First-principles data

Crystal & Case & Theory & Remark & Shift of the vacuum level by the adsorbate (relative to the adsorbate-free surface) [eV] \\
\hline
(2×1)-reconstructed Si$_{0.5}$Ge$_{0.5}$(100) with each dimer atom capped by a single H & intact adsorbed TaCl5, adsorbed at a surface density of 0.82 × 10¹⁴ per cm² & r2SCAN on r2SCAN+rVV10 geometries & one random arrangement of the alloy & 0.45 \\
HfO$_{2}$($\bar{1}$11) (monoclinic, clean surface) & intact adsorbed AsH3, adsorbed at a surface density of 0.76 × 10¹⁴ per cm² & r2SCAN on r2SCAN+rVV10 geometries & - & -0.40 \\
α-cristobalite SiO2(101) with 4.9 single silanols per nm² & intact adsorbed W(NtBu)2(NMe2)2, coverage 0.61 per nm² & r2SCAN on r2SCAN+rVV10 geometries & - & -0.86 \\
pristine GaN (10$\bar{1}$0) facet & reacted iPrOH (split into C3H7O (on Ga) and H (on N)), adsorbed at a surface density of 1.01 × 10¹⁴ per cm² & r2SCAN on r2SCAN+rVV10 geometries & other products may be lower & -0.10 \\
bare β-Si3N4(0001) & reacted Ti(NMe2)4 (split into C6H18N3Ti (on N and Si) and C2H6N (on Si)), coverage 0.67 per nm² & r2SCAN on r2SCAN+rVV10 geometries & the surface is metastable, as it has a lower form; other products may be lower & -1.35 \\
pristine Cu$_{2}$O (111) facet & reacted SiH2(NEt2)2 (split into C8H21N2Si (on Cu and O) and H (on Cu)), adsorbed at a surface density of 0.81 × 10¹⁴ per cm² & r2SCAN on r2SCAN+rVV10 geometries & another termination may be more stable; the surface is metastable, as it has a lower form; includes a rearrangement of the slab; other products may be lower & -1.43 \\
Si(111), with one Cl on each top Si atom & reacted F2 (split into 2 × F (on Si)), coverage 0.87 per nm² & r2SCAN on r2SCAN+rVV10 geometries & other products may be lower & 0.26 \\